B3LYP-D4/C-PCM run on first transition state in the aqueous cleavage of the Si-Si bond of SiH2(OH)-Si(SiH3)(GeH3)2 (a cluster model of SiGe) by HF2⁻, 3 further explicit waters, etchant at 1 mol/L, associative path; at this point: Si-F forms and 2 H transfers finished: Si-Si distance (bond to the leaving group) = 2.345 Å, magnitude of the imaginary frequency = 193 cm-1, Si-F distance (forming bond) = 2.379 Å, angle between the forming bond and the bond to the leaving group = 80 degrees